cubic PbTiO3 (Pm-3m); r²SCAN; formation energy -2.56 eV/atom [observed: PbTiO3 (macedonite, P4mm): formation enthalpy = -1198.7 kJ/mol (298.15 K)]